P63/mmc Re(0001) on Pnma ScAlO3(100) by r2SCAN+rVV10 (remark: this method failed a lab check: work of separation) -> W_sep 1.62 J m-2
HfTe2(0001) with a Na(111) overlayer by r2SCAN+rVV10 -> W_sep 0.779 J m-2, minimum distance across the interface d_min 3.02 Å, contact potential difference Φ(Na) − Φ(HfTe2) -2.19 eV
film of hexagonal Si3N4(10-10) on RbLaO2(10-14), lattice match 2 by r2SCAN+rVV10 with HSE06 band edges -> ΔEv (Si3N4 relative to RbLaO2) 0.998 eV, ΔEc (Si3N4 relative to RbLaO2) 2.04 eV
MoP2(111) with a Pd(100) overlayer, lattice match 4 by r2SCAN+rVV10 -> W_sep 3.69 J m-2, minimum distance across the interface d_min 2.27 Å, contact potential difference Φ(Pd) − Φ(MoP2) 0.337 eV
Pa-3 RuTe2(100) on P-3m1 HfSe2(0001) by r2SCAN+rVV10 with HSE06 band edges -> ΔEv (RuTe2 relative to HfSe2) -0.0187 eV, ΔEc (RuTe2 relative to HfSe2) -0.317 eV
MoSe2/SnS2 vdW heterojunction by HSE06 with r2SCAN's spin-orbit shift -> calculated band gap of SnS2 2.46 eV, calculated band gap of MoSe2 1.79 eV
Cu2O(111) with a HgI2(001) overlayer by r2SCAN+rVV10 -> W_sep 0.574 J m-2, minimum distance across the interface d_min 2.25 Å, dipole-induced potential shift at the interface -0.334 eV
orthorhombic TiLa2O5 by HSE06 hybrid DFT -> calculated smallest direct band-gap energy Eg,dir 5.26 eV
Ag(111)/Y2SiO5(001) stack by r2SCAN+rVV10 -> interfacial spacing d 2.39 Å
β-Al0.25In0.5Ga1.25O3–β-(In0.125Ga0.875)2O3 heterointerface on β-(In0.125Ga0.875)2O3(001) by a dielectric-dependent hybrid with spin–orbit coupling (remark: this method failed a lab check: barrier for holes) -> ΔEv (β-Al0.25In0.5Ga1.25O3 relative to β-(In0.125Ga0.875)2O3) 0.137 eV
WS2(0001) with a Sr3Ti2O7(001) overlayer by r2SCAN+rVV10 -> W_sep 0.436 J m-2, minimum distance across the interface d_min 3.19 Å, dipole-induced potential shift at the interface -0.536 eV
P63/mmc CuAlO2(11-20) on P3121 GeO2(10-10) by r2SCAN+rVV10 with HSE06 band edges -> ΔEv (CuAlO2 relative to GeO2) 2.87 eV, ΔEc (CuAlO2 relative to GeO2) 0.941 eV